Calculated properties

compound & space group & case & theory & remark & result \\
\hline
cubic titanium mononitride & Fm-3m & B interstitial migration & PBEsol + harmonic transition-state theory on rescaled r2SCAN geometries and vibrations & not checked against measurements; most of the impurity would be trapped at vacancies, so a measured diffusivity would be lower & base-10 logarithm of the diffusivity D (m²/s) at 100 °C -24.2; base-10 logarithm of the diffusivity D (m²/s) at 400 °C -16.4; base-10 logarithm of the diffusivity D (m²/s) at 800 °C -12.9; diffusion E$_a$ (local Arrhenius slope, 400 °C) 1.28 eV; common logarithm of the diffusion frequency factor D₀ in m²/s at 400 °C -6.8 \\
cubic nickel monoaluminide & Pm-3m & B interstitial migration & RPBE + harmonic transition-state theory on rescaled r2SCAN geometries and vibrations & not checked against measurements; one hop wasn't confirmed by a DFT saddle, so a barrier may be higher; a lower path may have been missed; most of the impurity would be trapped at vacancies, so a measured diffusivity would be lower & base-10 logarithm of the diffusivity D (m²/s) at 100 °C -9.6; base-10 logarithm of the diffusivity D (m²/s) at 400 °C -8.5; base-10 logarithm of the diffusivity D (m²/s) at 800 °C -8.1; diffusion E$_a$ (local Arrhenius slope, 400 °C) 0.17 eV; common logarithm of the diffusion frequency factor D₀ in m²/s at 400 °C -7.3 \\
an extra F atom in amorphous Ta4N5 & - & mean over cells, no tunneling & PBEsol + harmonic transition-state theory on rescaled r2SCAN geometries and vibrations & not checked against measurements; a most stable site has a host atom moved to another place, and a lower one may have been missed; an unconverged hop may be higher; for H in metallic glasses such barriers are mostly above the measured ones; a learned potential made the glass; may be off by several orders of magnitude & lg(D/(m²·s⁻¹)) at 25 °C -57.0; lg(D/(m²·s⁻¹)) at 100 °C -46.9; lg(D/(m²·s⁻¹)) at 400 °C -29.0 \\
one oxygen atom introduced into the amorphous MoN structure & - & avg. over cells, w/o tunneling & r2SCAN + harmonic transition-state theory & not checked against measurements; a most stable site has a host atom moved to another place, and a lower one may have been missed; an unconverged hop may be higher; mostly host atoms move at a saddle, so the prefactor is poor; leaves out a cell with no converged saddle; for H in metallic glasses such barriers are mostly above the measured ones; a learned potential made the glass; may be off by several orders of magnitude & lg(D/(m²·s⁻¹)) at 25 °C -49.6; lg(D/(m²·s⁻¹)) at 100 °C -41.0; lg(D/(m²·s⁻¹)) at 400 °C -25.6 \\
hexagonal titanium diboride & P6/mmm & O interstitial migration, easiest diffusion direction, lying in (001) & r2SCAN + harmonic transition-state theory & not checked against measurements; most of the impurity would be trapped at vacancies, so a measured diffusivity would be lower & base-10 logarithm of the diffusivity D (m²/s) at 100 °C -17.2; base-10 logarithm of the diffusivity D (m²/s) at 400 °C -12.5; base-10 logarithm of the diffusivity D (m²/s) at 800 °C -10.4; diffusion E$_a$ (local Arrhenius slope, 400 °C) 0.78 eV; common logarithm of the diffusion frequency factor D₀ in m²/s at 400 °C -6.7 \\
trigonal intermetallic Ni$_2$Al$_3$ & P-3m1 & C interstitial migration, direction of minimum diffusion coefficient: [001] & r2SCAN+rVV10 + harmonic transition-state theory on rescaled r2SCAN geometries and vibrations & not checked against measurements & base-10 logarithm of the diffusivity D (m²/s) at 100 °C -18.4; base-10 logarithm of the diffusivity D (m²/s) at 400 °C -12.9; base-10 logarithm of the diffusivity D (m²/s) at 800 °C -10.3; diffusion E$_a$ (local Arrhenius slope, 400 °C) 0.92 eV; common logarithm of the diffusion frequency factor D₀ in m²/s at 400 °C -6.0 \\
cubic zirconium mononitride & Fm-3m & C interstitial migration, in its equilibrium configuration C kicks out a host N atom and occupies its site & r2SCAN + harmonic transition-state theory & not checked against measurements; most of the impurity would be trapped at vacancies, so a measured diffusivity would be lower & base-10 logarithm of the diffusivity D (m²/s) at 100 °C -36.5; base-10 logarithm of the diffusivity D (m²/s) at 400 °C -23.3; base-10 logarithm of the diffusivity D (m²/s) at 800 °C -17.1; diffusion E$_a$ (local Arrhenius slope, 400 °C) 2.19 eV; common logarithm of the diffusion frequency factor D₀ in m²/s at 400 °C -6.8 \\
tetragonal copper dialuminide & I4/mcm & Ar interstitial migration, direction of minimum diffusivity, lying in the (001) plane & RPBE + harmonic transition-state theory on rescaled r2SCAN geometries and vibrations & not checked against measurements; the small cell strains the interstitial, raising its energy; the small cell strains the saddle, raising its energy; one saddle of the network is mostly a move of host atoms, with an assumed prefactor; most of the impurity would be trapped at vacancies, so a measured diffusivity would be lower & base-10 logarithm of the diffusivity D (m²/s) at 100 °C -27.7; base-10 logarithm of the diffusivity D (m²/s) at 400 °C -18.3; base-10 logarithm of the diffusivity D (m²/s) at 800 °C -13.9; diffusion E$_a$ (local Arrhenius slope, 400 °C) 1.56 eV; common logarithm of the diffusion frequency factor D₀ in m²/s at 400 °C -6.6 \\
hexagonal tungsten carbide & P-6m2 & H interstitial migration, tunneling neglected, along the fastest direction [001] & r2SCAN+rVV10 + harmonic transition-state theory on rescaled r2SCAN geometries and vibrations & not checked against measurements & base-10 logarithm of the diffusivity D (m²/s) at 100 °C -13.8; base-10 logarithm of the diffusivity D (m²/s) at 400 °C -10.0; base-10 logarithm of the diffusivity D (m²/s) at 800 °C -8.2; diffusion E$_a$ (local Arrhenius slope, 400 °C) 0.64 eV; common logarithm of the diffusion frequency factor D₀ in m²/s at 400 °C -5.3 \\
tetragonal titanium aluminide & P4/mmm & P interstitial migration, direction of minimum diffusivity, lying in the (001) plane & r2SCAN+rVV10 + harmonic transition-state theory on rescaled r2SCAN geometries and vibrations & not checked against measurements; run without spin, though r2SCAN would give the crystal moments; most of the impurity would be trapped at vacancies, so a measured diffusivity would be lower & base-10 logarithm of the diffusivity D (m²/s) at 100 °C -28.8; base-10 logarithm of the diffusivity D (m²/s) at 400 °C -18.5; base-10 logarithm of the diffusivity D (m²/s) at 800 °C -13.7; diffusion E$_a$ (local Arrhenius slope, 400 °C) 1.72 eV; common logarithm of the diffusion frequency factor D₀ in m²/s at 400 °C -5.6 \\
Mo3Al & Pm-3n & Cl migration by the interstitial mechanism & r2SCAN + harmonic transition-state theory & not checked against measurements; most of the impurity would be trapped at vacancies, so a measured diffusivity would be lower & base-10 logarithm of the diffusivity D (m²/s) at 100 °C -10.4; base-10 logarithm of the diffusivity D (m²/s) at 400 °C -8.7; base-10 logarithm of the diffusivity D (m²/s) at 800 °C -7.8; diffusion E$_a$ (local Arrhenius slope, 400 °C) 0.30 eV; common logarithm of the diffusion frequency factor D₀ in m²/s at 400 °C -6.4 \\
cubic zirconium monocarbide & Fm-3m & H interstitial migration, ignoring quantum-mechanical tunneling & r2SCAN+rVV10 + harmonic transition-state theory on rescaled r2SCAN geometries and vibrations & not checked against measurements; most of the impurity would be trapped at vacancies, so a measured diffusivity would be lower & base-10 logarithm of the diffusivity D (m²/s) at 100 °C -15.2; base-10 logarithm of the diffusivity D (m²/s) at 400 °C -11.5; base-10 logarithm of the diffusivity D (m²/s) at 800 °C -9.8; diffusion E$_a$ (local Arrhenius slope, 400 °C) 0.62 eV; common logarithm of the diffusion frequency factor D₀ in m²/s at 400 °C -6.9 \\
cubic cobalt monosilicide & P2$_1$3 & C interstitial migration & r2SCAN + harmonic transition-state theory & not checked against measurements; most of the impurity would be trapped at vacancies, so a measured diffusivity would be lower & base-10 logarithm of the diffusivity D (m²/s) at 100 °C -14.9; base-10 logarithm of the diffusivity D (m²/s) at 400 °C -11.2; base-10 logarithm of the diffusivity D (m²/s) at 800 °C -9.5; diffusion E$_a$ (local Arrhenius slope, 400 °C) 0.61 eV; common logarithm of the diffusion frequency factor D₀ in m²/s at 400 °C -6.6 \\
cubic palladium & Fm-3m & Cl interstitial migration & RPBE + harmonic transition-state theory on rescaled r2SCAN geometries and vibrations & not checked against measurements; run without spin, though r2SCAN would give the crystal moments; most of the impurity would be trapped at vacancies, so a measured diffusivity would be lower & base-10 logarithm of the diffusivity D (m²/s) at 100 °C -10.5; base-10 logarithm of the diffusivity D (m²/s) at 400 °C -8.6; base-10 logarithm of the diffusivity D (m²/s) at 800 °C -7.8; diffusion E$_a$ (local Arrhenius slope, 400 °C) 0.31 eV; common logarithm of the diffusion frequency factor D₀ in m²/s at 400 °C -6.3 \\
cubic tungsten & Im-3m & Cl interstitial migration & PBEsol + harmonic transition-state theory on rescaled r2SCAN geometries and vibrations & not checked against measurements; most of the impurity would be trapped at vacancies, so a measured diffusivity would be lower & base-10 logarithm of the diffusivity D (m²/s) at 100 °C -9.3; base-10 logarithm of the diffusivity D (m²/s) at 400 °C -8.3; base-10 logarithm of the diffusivity D (m²/s) at 800 °C -7.9; diffusion E$_a$ (local Arrhenius slope, 400 °C) 0.17 eV; common logarithm of the diffusion frequency factor D₀ in m²/s at 400 °C -7.1 \\
an extra N atom in amorphous Ti37Al27C36 & - & mean over cells, no tunneling & r2SCAN + harmonic transition-state theory & not checked against measurements; the glass itself settled at a site, which makes this unsure; for H in metallic glasses such barriers are mostly above the measured ones; a learned potential made the glass; may be off by several orders of magnitude & lg(D/(m²·s⁻¹)) at 25 °C -35.4; lg(D/(m²·s⁻¹)) at 100 °C -29.6; lg(D/(m²·s⁻¹)) at 400 °C -19.4 \\
one chlorine atom introduced into the amorphous Ti$_{42}$Si$_8$N$_{50}$ structure & - & avg. over cells, w/o tunneling & RPBE + harmonic transition-state theory on rescaled r2SCAN geometries and vibrations & not checked against measurements; a most stable site has a host atom moved to another place, and a lower one may have been missed; the glass itself settled at a site, which makes this unsure; a site's energy may be too low, if the glass itself settled; the glass itself settled at a saddle, which makes this unsure; mostly host atoms move at a saddle, so the prefactor is poor; for H in metallic glasses such barriers are mostly above the measured ones; a learned potential made the glass; may be off by several orders of magnitude & lg(D/(m²·s⁻¹)) at 25 °C -64.2; lg(D/(m²·s⁻¹)) at 100 °C -52.7; lg(D/(m²·s⁻¹)) at 400 °C -32.3 \\
one hydrogen atom introduced into the amorphous WN structure & - & avg. over cells, w/o tunneling & r2SCAN + harmonic transition-state theory & not checked against measurements; for H in metallic glasses such barriers are mostly above the measured ones; a learned potential made the glass; may be off by several orders of magnitude & lg(D/(m²·s⁻¹)) at 25 °C -31.9; lg(D/(m²·s⁻¹)) at 100 °C -26.8; lg(D/(m²·s⁻¹)) at 400 °C -17.6 \\
CoAl & Pm-3m & O migration by the interstitial mechanism & PBEsol + harmonic transition-state theory on rescaled r2SCAN geometries and vibrations & not checked against measurements; run without spin, though r2SCAN would give the crystal moments; the barrier differs much at the rougher settings that chose the path; most of the impurity would be trapped at vacancies, so a measured diffusivity would be lower & base-10 logarithm of the diffusivity D (m²/s) at 100 °C -12.5; base-10 logarithm of the diffusivity D (m²/s) at 400 °C -10.2; base-10 logarithm of the diffusivity D (m²/s) at 800 °C -9.1; diffusion E$_a$ (local Arrhenius slope, 400 °C) 0.39 eV; common logarithm of the diffusion frequency factor D₀ in m²/s at 400 °C -7.3 \\
cubic metallic rhodium & Fm-3m & S interstitial migration & RPBE + harmonic transition-state theory on rescaled r2SCAN geometries and vibrations & not checked against measurements; the small cell strains the saddle, raising its energy; most of the impurity would be trapped at vacancies, so a measured diffusivity would be lower & base-10 logarithm of the diffusivity D (m²/s) at 100 °C -30.2; base-10 logarithm of the diffusivity D (m²/s) at 400 °C -19.5; base-10 logarithm of the diffusivity D (m²/s) at 800 °C -14.5; diffusion E$_a$ (local Arrhenius slope, 400 °C) 1.78 eV; common logarithm of the diffusion frequency factor D₀ in m²/s at 400 °C -6.2 \\
orthorhombic nickel monosilicide & Pnma & B interstitial migration, direction of minimum diffusion coefficient: [010] & r2SCAN+rVV10 + harmonic transition-state theory on rescaled r2SCAN geometries and vibrations & not checked against measurements; a lower path may have been missed; most of the impurity would be trapped at vacancies, so a measured diffusivity would be lower & base-10 logarithm of the diffusivity D (m²/s) at 100 °C -27.8; base-10 logarithm of the diffusivity D (m²/s) at 400 °C -18.4; base-10 logarithm of the diffusivity D (m²/s) at 800 °C -14.0; diffusion E$_a$ (local Arrhenius slope, 400 °C) 1.56 eV; common logarithm of the diffusion frequency factor D₀ in m²/s at 400 °C -6.7 \\
tetragonal intermetallic Ru$_2$Al$_3$ & I4/mmm & N interstitial migration, direction of minimum diffusion coefficient: [001] & PBEsol + harmonic transition-state theory on rescaled r2SCAN geometries and vibrations & not checked against measurements; reaching this path from the most stable site may cost more & base-10 logarithm of the diffusivity D (m²/s) at 100 °C -35.5; base-10 logarithm of the diffusivity D (m²/s) at 400 °C -22.1; base-10 logarithm of the diffusivity D (m²/s) at 800 °C -15.9; diffusion E$_a$ (local Arrhenius slope, 400 °C) 2.22 eV; common logarithm of the diffusion frequency factor D₀ in m²/s at 400 °C -5.5 \\
cubic copper & Fm-3m & N interstitial migration & PBEsol + harmonic transition-state theory on rescaled r2SCAN geometries and vibrations & the same calculation in r2SCAN missed its lab check on diffusivities & base-10 logarithm of the diffusivity D (m²/s) at 100 °C -20.9; base-10 logarithm of the diffusivity D (m²/s) at 400 °C -14.0; base-10 logarithm of the diffusivity D (m²/s) at 800 °C -10.9; diffusion E$_a$ (local Arrhenius slope, 400 °C) 1.14 eV; common logarithm of the diffusion frequency factor D₀ in m²/s at 400 °C -5.5 \\
hexagonal tantalum mononitride & P-6m2 & C interstitial migration, at rest C takes a site of N and pushes that atom out, in the slowest direction, along [001] & RPBE + harmonic transition-state theory on rescaled r2SCAN geometries and vibrations & not checked against measurements; a lower path may have been missed; most of the impurity would be trapped at vacancies, so a measured diffusivity would be lower & base-10 logarithm of the diffusivity D (m²/s) at 100 °C -46.9; base-10 logarithm of the diffusivity D (m²/s) at 400 °C -29.2; base-10 logarithm of the diffusivity D (m²/s) at 800 °C -21.0; diffusion E$_a$ (local Arrhenius slope, 400 °C) 2.94 eV; common logarithm of the diffusion frequency factor D₀ in m²/s at 400 °C -7.2 \\
one boron atom introduced into the amorphous MoN structure & - & avg. over cells, w/o tunneling & PBEsol + harmonic transition-state theory on rescaled r2SCAN geometries and vibrations & not checked against measurements; the chain of hops may not join up in DFT; for H in metallic glasses such barriers are mostly above the measured ones; a learned potential made the glass; may be off by several orders of magnitude & lg(D/(m²·s⁻¹)) at 25 °C -51.3; lg(D/(m²·s⁻¹)) at 100 °C -42.3; lg(D/(m²·s⁻¹)) at 400 °C -26.4 \\
Pd2Si & P-62m & H migration by the interstitial mechanism, no tunneling, in the slowest direction, along [001] & r2SCAN + harmonic transition-state theory & not checked against measurements & base-10 logarithm of the diffusivity D (m²/s) at 100 °C -12.8; base-10 logarithm of the diffusivity D (m²/s) at 400 °C -10.2; base-10 logarithm of the diffusivity D (m²/s) at 800 °C -9.0; diffusion E$_a$ (local Arrhenius slope, 400 °C) 0.43 eV; common logarithm of the diffusion frequency factor D₀ in m²/s at 400 °C -6.9 \\
cubic molybdenum & Im-3m & H interstitial migration, ignoring quantum-mechanical tunneling & RPBE + harmonic transition-state theory on rescaled r2SCAN geometries and vibrations & the same calculation in r2SCAN missed its lab check on activation energies & base-10 logarithm of the diffusivity D (m²/s) at 100 °C -8.7; base-10 logarithm of the diffusivity D (m²/s) at 400 °C -7.8; base-10 logarithm of the diffusivity D (m²/s) at 800 °C -7.4; diffusion E$_a$ (local Arrhenius slope, 400 °C) 0.15 eV; common logarithm of the diffusion frequency factor D₀ in m²/s at 400 °C -6.7 \\
Hf & P63/mmc & O migration by the interstitial mechanism, in the slowest direction, nearly isotropic & r2SCAN+rVV10 + harmonic transition-state theory on rescaled r2SCAN geometries and vibrations & the same calculation in r2SCAN missed its lab check on diffusivities & base-10 logarithm of the diffusivity D (m²/s) at 100 °C -37.4; base-10 logarithm of the diffusivity D (m²/s) at 400 °C -23.5; base-10 logarithm of the diffusivity D (m²/s) at 800 °C -17.0; diffusion E$_a$ (local Arrhenius slope, 400 °C) 2.31 eV; common logarithm of the diffusion frequency factor D₀ in m²/s at 400 °C -6.2 \\
Ti2AlC & P63/mmc & B migration by the interstitial mechanism, in the fastest direction, within the (001) plane & PBEsol + harmonic transition-state theory on rescaled r2SCAN geometries and vibrations & not checked against measurements & base-10 logarithm of the diffusivity D (m²/s) at 100 °C -20.3; base-10 logarithm of the diffusivity D (m²/s) at 400 °C -14.0; base-10 logarithm of the diffusivity D (m²/s) at 800 °C -11.1; diffusion E$_a$ (local Arrhenius slope, 400 °C) 1.05 eV; common logarithm of the diffusion frequency factor D₀ in m²/s at 400 °C -6.1 \\
orthorhombic iridium monosilicide & Pnma & O interstitial migration, direction of minimum diffusion coefficient: [100] & RPBE + harmonic transition-state theory on rescaled r2SCAN geometries and vibrations & not checked against measurements; one hop wasn't confirmed by a DFT saddle, so a barrier may be higher; most of the impurity would be trapped at vacancies, so a measured diffusivity would be lower & base-10 logarithm of the diffusivity D (m²/s) at 100 °C -19.5; base-10 logarithm of the diffusivity D (m²/s) at 400 °C -13.7; base-10 logarithm of the diffusivity D (m²/s) at 800 °C -11.0; diffusion E$_a$ (local Arrhenius slope, 400 °C) 0.97 eV; common logarithm of the diffusion frequency factor D₀ in m²/s at 400 °C -6.5 \\
NbAl3 & I4/mmm & O migration by the interstitial mechanism, in the fastest direction, within the (001) plane & PBEsol + harmonic transition-state theory on rescaled r2SCAN geometries and vibrations & not checked against measurements & base-10 logarithm of the diffusivity D (m²/s) at 100 °C -15.1; base-10 logarithm of the diffusivity D (m²/s) at 400 °C -11.2; base-10 logarithm of the diffusivity D (m²/s) at 800 °C -9.5; diffusion E$_a$ (local Arrhenius slope, 400 °C) 0.64 eV; common logarithm of the diffusion frequency factor D₀ in m²/s at 400 °C -6.5 \\
tetragonal titanium trialuminide & I4/mmm & O interstitial migration, slowest diffusion direction, almost isotropic & r2SCAN + harmonic transition-state theory & not checked against measurements & base-10 logarithm of the diffusivity D (m²/s) at 100 °C -11.7; base-10 logarithm of the diffusivity D (m²/s) at 400 °C -9.2; base-10 logarithm of the diffusivity D (m²/s) at 800 °C -8.3; diffusion E$_a$ (local Arrhenius slope, 400 °C) 0.32 eV; common logarithm of the diffusion frequency factor D₀ in m²/s at 400 °C -6.8 \\